At the r2SCAN level, Ca₅Zn₆ (space group Cmmm) shows a nearest-neighbour Zn–Zn distance of 2.49 Å and a shortest Ca–Zn distance of 3.07 Å.
According to r2SCAN+rVV10, Ba₂OClF (space group P3m1) has a shortest Ba–O distance of 2.44 Å, a shortest Ba–F distance of 2.56 Å and a shortest Ba–Cl distance of 3.25 Å.
According to r2SCAN, Sc2RhPtGa4 (space group Amm2) has a shortest Rh–Ga distance of 2.52 Å, a shortest Pt–Ga distance of 2.56 Å, a shortest Sc–Rh distance of 2.76 Å and a shortest Sc–Pt distance of 2.80 Å.
According to r2SCAN, CrMn₃As₄ (space group P2/m) has a shortest Cr–As distance of 2.57 Å and a shortest Mn–As distance of 2.58 Å.
According to r2SCAN+U, Bi2ZnFeO6 (space group R3) has a shortest Fe–O distance of 1.96 Å, a shortest Zn–O distance of 2.04 Å and a shortest Bi–O distance of 2.24 Å.
At the r2SCAN level, AcReH9 (space group P63/mmc) shows a shortest Re–H distance of 1.72 Å and a shortest Ac–H distance of 2.56 Å.
According to r2SCAN, Y6Mg23 (space group Fm-3m) has a nearest-neighbour Mg–Mg distance of 2.90 Å and a shortest Y–Mg distance of 3.42 Å.
According to r2SCAN+U, BaCrF₄ (space group C2/m) has a shortest Cr–F distance of 1.96 Å and a shortest Ba–F distance of 2.64 Å.
According to r2SCAN, NpNi₄Au (space group F4̄3m) has a nearest-neighbour Ni–Ni distance of 2.44 Å, a shortest Ni–Au distance of 2.87 Å and a shortest Np–Ni distance of 2.88 Å.
At the r2SCAN level, MgIrGa₂ (space group P2₁/c) shows a shortest Ir–Ga distance of 2.49 Å and a shortest Mg–Ir distance of 2.77 Å.
According to r2SCAN, Nb₃VMn₂ (space group P4/mmm) has a shortest Nb–Mn distance of 2.65 Å and a shortest Nb–V distance of 2.71 Å.
According to r2SCAN, LaTiRh₂Al (space group I4̄m2) has a shortest Rh–Al distance of 2.53 Å, a shortest Ti–Rh distance of 2.53 Å and a shortest La–Rh distance of 3.21 Å.
At the r2SCAN level, AgCrHfS4 (space group P2/m) shows a shortest Cr–S distance of 2.43 Å, a shortest Ag–S distance of 2.52 Å and a shortest Hf–S distance of 2.52 Å.
According to r2SCAN, Ag₂Au₆Sb (space group Cmmm) has a nearest-neighbour Au–Au distance of 2.70 Å, a shortest Au–Sb distance of 2.79 Å and a nearest-neighbour Ag–Ag distance of 2.90 Å.
According to r2SCAN, Pd₅Pt₂Zn₄ (space group C2/m) has a shortest Pd–Zn distance of 2.59 Å and a shortest Pt–Zn distance of 2.60 Å.
According to r2SCAN+rVV10, ordered Cs₀.₁₂₅Rb₀.₃₇₅K₀.₅I (space group R3̄m) has a shortest K–I distance of 3.47 Å, a shortest Rb–I distance of 3.66 Å and a shortest Cs–I distance of 3.73 Å.
At the r2SCAN level, Ba₂PdPtIn₄ (space group Amm2) shows a shortest Pt–In distance of 2.79 Å, a shortest Pd–In distance of 2.80 Å, a shortest Ba–Pd distance of 3.23 Å and a shortest Ba–Pt distance of 3.25 Å.
At the r2SCAN level, V₃AuN (space group Imma) shows a shortest V–N distance of 1.94 Å and a shortest V–Au distance of 2.75 Å.
At the r2SCAN+U level, RaMnP₂O₇ (space group P1̄) shows a shortest P–O distance of 1.49 Å, a shortest Mn–O distance of 2.08 Å and a shortest Ra–O distance of 2.80 Å.
According to r2SCAN, Y₃TaPd₁₂ (space group P4/mmm) has a nearest-neighbour Pd–Pd distance of 2.74 Å, a shortest Ta–Pd distance of 2.74 Å and a shortest Y–Pd distance of 2.85 Å.
According to r2SCAN, LaCuCmO₄ (space group I4mm) has a shortest Cu–O distance of 1.98 Å, a shortest Cm–O bond length of 2.32 Å and a shortest La–O distance of 2.37 Å.
According to r2SCAN, LaZnSbO (space group R3̄m) has a shortest La–O distance of 2.31 Å and a shortest Zn–Sb distance of 2.62 Å.
At the r2SCAN+rVV10 level, ordered TlBr₀.₄Cl₀.₆ (space group C2/m) shows a shortest Tl–Cl distance of 3.03 Å and a shortest Tl–Br distance of 3.30 Å.
According to r2SCAN, Sc₃Hf₂NbN₆ (space group C2/m) has a shortest Hf–N distance of 2.22 Å, a shortest Sc–N distance of 2.23 Å and a shortest Nb–N distance of 2.25 Å.